Simulation summary

formula & symmetry & method & result \\
\hline
K2AgTaTe4 & Fddd & r2SCAN+rVV10 & occupation n_3p per K atom 6.0; normalized first moment of the occupied K 3p projected density of states about the VBM -14.12 eV; occupation n_4d per Ag atom 9.8; normalized first moment of the occupied Ag 4d projected density of states about the VBM -4.13 eV; occupation n_5d per Ta atom 3.9; normalized first moment of the occupied Ta 5d projected density of states about the VBM -2.22 eV \\
hexagonal Hf$_4$SnC$_2$P & P$\bar{6}$m2 & r²SCAN & occupation n_5d per Hf atom 3.0; occupation n_5s per Sn atom 1.4; E$_F$-referenced center of mass of the occupied Sn 5s partial DOS -7.74 eV; occupation n_5p per Sn atom 2.8; E$_F$-referenced center of mass of the occupied Sn 5p partial DOS -3.15 eV; occupation n_2p per C atom 3.3 \\
monoclinic Sc$_6$C$_2$O$_2$N & C2/m & r²SCAN & occupation n_3d per Sc atom 1.6; E$_F$-referenced center of mass of the occupied Sc 3d partial DOS -3.06 eV; occupation n_2p per C atom 3.5; E$_F$-referenced center of mass of the occupied C 2p partial DOS -2.46 eV; occupation n_2p per O atom 5.0; E$_F$-referenced center of mass of the occupied O 2p partial DOS -6.01 eV \\
tetragonal AgCuZnSiTe$_4$ & I$\bar{4}$ & r2SCAN+rVV10 & occupation n_4d per Ag atom 9.9; normalized first moment of the occupied Ag 4d projected density of states about the VBM -4.34 eV; occupation n_3d per Cu atom 9.8; normalized first moment of the occupied Cu 3d projected density of states about the VBM -2.38 eV; occupation n_3d per Zn atom 10; normalized first moment of the occupied Zn 3d projected density of states about the VBM -7.57 eV \\
hexagonal Ba$_7$H$_{12}$Br$_2$ & P$\bar{6}$ & r²SCAN & occupation n_5p per Ba atom 6.0; normalized first moment of the occupied Ba 5p projected density of states about the VBM -11.49 eV; occupation n_1s per H atom 1.7; normalized first moment of the occupied H 1s projected density of states about the VBM -0.78 eV; occupation n_4p per Br atom 5.8; normalized first moment of the occupied Br 4p projected density of states about the VBM -2.67 eV \\
tetragonal CoMnTe$_2$ & P$\bar{4}$m2 & r2SCAN+rVV10 & occupation n_5p per Te atom 4.5; E$_F$-referenced center of mass of the occupied Te 5p partial DOS -3.15 eV \\
monoclinic Hg$_2$AsP$_2$Cl & C2/c & r²SCAN & occupation n_3p per Cl atom 5.7; normalized first moment of the occupied Cl 3p projected density of states about the VBM -2.06 eV \\
monoclinic Sr$_4$AsCl$_5$ & C2/m & r2SCAN+rVV10 & occupation n_4s per As atom 1.8; normalized first moment of the occupied As 4s projected density of states about the VBM -8.77 eV; occupation n_4p per As atom 5.0; normalized first moment of the occupied As 4p projected density of states about the VBM -0.62 eV; occupation n_3p per Cl atom 5.8; normalized first moment of the occupied Cl 3p projected density of states about the VBM -4.35 eV \\
cubic Ba$_2$Sr$_6$IrPd & Fm$\bar{3}$m & r²SCAN & occupation n_5p per Ba atom 6.0; E$_F$-referenced center of mass of the occupied Ba 5p partial DOS -15.00 eV; occupation n_5d per Ir atom 8.9; E$_F$-referenced center of mass of the occupied Ir 5d partial DOS -1.64 eV; occupation n_4d per Pd atom 9.8; E$_F$-referenced center of mass of the occupied Pd 4d partial DOS -2.63 eV \\
Sr3Ru2O7 & Ccce & r²SCAN & occupation n_4d per Ru atom 5.9; E$_F$-referenced center of mass of the occupied Ru 4d partial DOS -4.25 eV; occupation n_2p per O atom 5.1; E$_F$-referenced center of mass of the occupied O 2p partial DOS -4.36 eV \\
monoclinic Ba$_4$Au$_2$N & P2$_1$/m & r²SCAN & occupation n_5p per Ba atom 6.0; E$_F$-referenced center of mass of the occupied Ba 5p partial DOS -13.91 eV; occupation n_5d per Au atom 9.9; E$_F$-referenced center of mass of the occupied Au 5d partial DOS -4.41 eV; occupation n_2p per N atom 4.6; E$_F$-referenced center of mass of the occupied N 2p partial DOS -1.85 eV \\
monoclinic Tl$_3$Pb$_2$NpS$_6$ & C2/m & r2SCAN+rVV10 & occupation n_6d per Np atom 2.5; occupation n_5f per Np atom 3.9; normalized first moment of the occupied Np 5f projected density of states about the VBM -0.94 eV; occupation n_3p per S atom 4.5; normalized first moment of the occupied S 3p projected density of states about the VBM -2.07 eV \\
tetragonal Rb$_3$CdBr$_5$ & I4/mcm & r2SCAN+rVV10 & occupation n_4p per Rb atom 6.0; normalized first moment of the occupied Rb 4p projected density of states about the VBM -9.58 eV; occupation n_4d per Cd atom 10; normalized first moment of the occupied Cd 4d projected density of states about the VBM -7.61 eV; occupation n_4p per Br atom 5.7; normalized first moment of the occupied Br 4p projected density of states about the VBM -1.43 eV \\
monoclinic Ti$_4$V$_2$Al$_3$N$_3$ & C2/c & r²SCAN & occupation n_3d per Ti atom 2.8; E$_F$-referenced center of mass of the occupied Ti 3d partial DOS -2.65 eV; occupation n_3d per V atom 3.8; E$_F$-referenced center of mass of the occupied V 3d partial DOS -2.32 eV; occupation n_3p per Al atom 2.3; E$_F$-referenced center of mass of the occupied Al 3p partial DOS -3.25 eV \\
triclinic C$_{30}$H$_{34}$O$_8$ & P$\bar{1}$ & r2SCAN+rVV10 & occupation n_2p per C atom 2.7; normalized first moment of the occupied C 2p projected density of states about the VBM -6.10 eV; occupation n_1s per H atom 0.6; normalized first moment of the occupied H 1s projected density of states about the VBM -6.41 eV; occupation n_2p per O atom 4.1; normalized first moment of the occupied O 2p projected density of states about the VBM -5.64 eV \\
monoclinic La$_4$FeAu & C2/c & r²SCAN & occupation n_5d per La atom 2.3; E$_F$-referenced center of mass of the occupied La 5d partial DOS -1.38 eV; occupation n_4f per La atom 0.2; E$_F$-referenced center of mass of the occupied La 4f partial DOS -1.14 eV; occupation n_3d per Fe atom 6.7; E$_F$-referenced center of mass of the occupied Fe 3d partial DOS -2.16 eV \\
rhombohedral BaBiO$_3$ & R$\bar{3}$ & r²SCAN & occupation n_2p per O atom 5.1; normalized first moment of the occupied O 2p projected density of states about the VBM -2.83 eV \\
monoclinic ZrAuZn$_3$ & P2$_1$/m & r²SCAN & occupation n_4d per Zr atom 3.7; E$_F$-referenced center of mass of the occupied Zr 4d partial DOS -1.92 eV; occupation n_5d per Au atom 9.7; E$_F$-referenced center of mass of the occupied Au 5d partial DOS -5.23 eV; occupation n_3d per Zn atom 10; E$_F$-referenced center of mass of the occupied Zn 3d partial DOS -7.65 eV \\
hexagonal V$_2$FePt$_6$ & P$\bar{6}$2m & r²SCAN & occupation n_3d per V atom 3.8; E$_F$-referenced center of mass of the occupied V 3d partial DOS -2.35 eV; occupation n_3d per Fe atom 6.5; E$_F$-referenced center of mass of the occupied Fe 3d partial DOS -3.80 eV; occupation n_5d per Pt atom 9.0; E$_F$-referenced center of mass of the occupied Pt 5d partial DOS -3.88 eV \\
Sr6InGe2 & Immm & r²SCAN & occupation n_4p per Ge atom 4.0; E$_F$-referenced center of mass of the occupied Ge 4p partial DOS -1.24 eV \\
trigonal CsTlMoCl$_6$ & P312 & r2SCAN+U+rVV10 & occupation n_3p per Cl atom 5.4; normalized first moment of the occupied Cl 3p projected density of states about the VBM -2.40 eV \\
cubic CaLaPdPt & F$\bar{4}$3m & r²SCAN & occupation n_5d per Pt atom 9.2; E$_F$-referenced center of mass of the occupied Pt 5d partial DOS -3.18 eV \\
rhombohedral Sr$_3$InAlO$_6$ & R$\bar{3}$c & r²SCAN & occupation n_2p per O atom 5.2; normalized first moment of the occupied O 2p projected density of states about the VBM -1.50 eV \\
trigonal BaAlPbH & P3m1 & r2SCAN+rVV10 & occupation n_5p per Ba atom 6.0; normalized first moment of the occupied Ba 5p projected density of states about the VBM -13.69 eV; occupation n_3p per Al atom 2.2; normalized first moment of the occupied Al 3p projected density of states about the VBM -3.51 eV; occupation n_6s per Pb atom 1.5; normalized first moment of the occupied Pb 6s projected density of states about the VBM -8.64 eV \\
CoPd & R-3m & r²SCAN & occupation n_3d per Co atom 7.7; E$_F$-referenced center of mass of the occupied Co 3d partial DOS -2.65 eV; occupation n_4d per Pd atom 9.3; E$_F$-referenced center of mass of the occupied Pd 4d partial DOS -3.40 eV \\
LaAgP4O12 & P21/c & r²SCAN & occupation n_3p per P atom 1.1; normalized first moment of the occupied P 3p projected density of states about the VBM -6.44 eV; occupation n_2p per O atom 4.9; normalized first moment of the occupied O 2p projected density of states about the VBM -3.74 eV \\
triclinic Sm(NH$_2$SO$_3$)$_3$·2H$_2$O & P$\bar{1}$ & r2SCAN+rVV10 & occupation n_5d per Sm atom 1.1; normalized first moment of the occupied Sm 5d projected density of states about the VBM -4.19 eV; occupation n_2p per N atom 4.2; normalized first moment of the occupied N 2p projected density of states about the VBM -4.16 eV; occupation n_1s per H atom 0.4; normalized first moment of the occupied H 1s projected density of states about the VBM -6.52 eV \\
cubic Cu$_3$Ni$_4$ZrO$_{12}$ & Im$\bar{3}$ & r2SCAN+U & occupation n_3d per Cu atom 9.1; E$_F$-referenced center of mass of the occupied Cu 3d partial DOS -4.25 eV; occupation n_3d per Ni atom 8.0; E$_F$-referenced center of mass of the occupied Ni 3d partial DOS -3.88 eV; occupation n_4d per Zr atom 1.7; E$_F$-referenced center of mass of the occupied Zr 4d partial DOS -3.81 eV \\
rhombohedral Ba$_2$MnMoO$_6$ & R$\bar{3}$m & r2SCAN+U & occupation n_2p per O atom 5.0; normalized first moment of the occupied O 2p projected density of states about the VBM -3.49 eV \\
orthorhombic Li$_2$ZnN$_2$H$_2$ & Pbcn & r²SCAN & occupation n_3d per Zn atom 10; normalized first moment of the occupied Zn 3d projected density of states about the VBM -5.61 eV; occupation n_2p per N atom 4.8; normalized first moment of the occupied N 2p projected density of states about the VBM -2.88 eV; occupation n_1s per H atom 0.4; normalized first moment of the occupied H 1s projected density of states about the VBM -5.64 eV \\
monoclinic Ca$_2$Y$_3$Sn$_4$ & P2$_1$/c & r²SCAN & occupation n_4d per Y atom 2.0; E$_F$-referenced center of mass of the occupied Y 4d partial DOS -2.11 eV; occupation n_5s per Sn atom 1.4; E$_F$-referenced center of mass of the occupied Sn 5s partial DOS -7.48 eV; occupation n_5p per Sn atom 3.4; E$_F$-referenced center of mass of the occupied Sn 5p partial DOS -2.10 eV \\
Ca2Pd4AuSb3 & P-4m2 & r²SCAN & occupation n_4d per Pd atom 9.4; E$_F$-referenced center of mass of the occupied Pd 4d partial DOS -3.26 eV; occupation n_5d per Au atom 9.8; E$_F$-referenced center of mass of the occupied Au 5d partial DOS -4.36 eV; occupation n_5s per Sb atom 1.6; E$_F$-referenced center of mass of the occupied Sb 5s partial DOS -9.92 eV \\